{"compound": "hexagonal WMoSe4", "space_group": "P-6m2", "method": "r²SCAN+D4", "electron effective mass [electron masses]": 0.85}
{"compound": "trigonal Ti3C2Cl2", "space_group": "P-3m1", "method": "r²SCAN+rVV10", "density [g/cm³]": 3.96, "energy above competing phases [meV/atom]": 1, "cohesive energy [eV/atom]": 6.16, "states at Fermi level [per eV per atom]": 0.29}